Calculated properties

At the TASK level, K₂NaOI (P4/mmm) shows an electron effective mass of 0.47 electron masses.